DFT results

Q: What does r2SCAN give for the (110) Li5MoO5 surface in C2/m?
A: The E_surf is 0.92 J/m².

Q: What does r2SCAN+rVV10 give for the (011) Ga2GeO5 surface in P-1?
A: The E_surf is 1.35 J/m².

Task: estimate the r2SCAN result for the (10-10) γ-Ba4Ta2O9 surface in P63/m.
Answer: E_surf 0.86 J/m²

Q: What does r2SCAN give for the (151) Th2Au3Al4Si2 surface in Cmmm?
A: The E_surf is 1.36 J/m².